1. Mg2CuZn3 (P63/mmc): r²SCAN ε″ (interband, 0.5 eV) 31, ε″ (interband, 0.75 eV) 36, ε″ (interband, 1 eV) 53, ε″ (interband, 1.25 eV) 66, ε″ (interband, 1.5 eV) 48, ε″ (interband, 2 eV) 25
2. AsAuSc₄Te₂ (P2/m): r²SCAN ε″ (interband, 0.5 eV) 40, ε″ (interband, 0.75 eV) 25, ε″ (interband, 1 eV) 15, ε″ (interband, 1.25 eV) 10, ε″ (interband, 1.5 eV) 7.6, ε″ (interband, 2 eV) 8.1
3. Al₂TaZr (Pnma): r²SCAN ε″ (interband, 0.5 eV) 57, ε″ (interband, 0.75 eV) 41, ε″ (interband, 1 eV) 31, ε″ (interband, 1.25 eV) 30, ε″ (interband, 1.5 eV) 25, ε″ (interband, 2 eV) 19
4. Al₃CuTi₂ (R-3m): r²SCAN ε″ (interband, 0.5 eV) 65, ε″ (interband, 0.75 eV) 43, ε″ (interband, 1 eV) 31, ε″ (interband, 1.25 eV) 28, ε″ (interband, 1.5 eV) 25, ε″ (interband, 2 eV) 20
5. FeRh4Ir4 (I4/mmm): r²SCAN ε″ (interband, 3 eV) 17, ε″ (interband, 5 eV) 5.3
6. Ag₂Pd₇Y₃ (R-3m): r²SCAN ε″ (interband, 3 eV) 10, ε″ (interband, 5 eV) 5.7
7. Y6BiSb2Te3 (C2/m): r2SCAN+rVV10 ε″ (interband, 3 eV) 8.6, ε″ (interband, 5 eV) 10
8. Ca2Mg6Zn3 (P-62m): r²SCAN ε″ (interband, 3 eV) 6.2, ε″ (interband, 5 eV) 2.3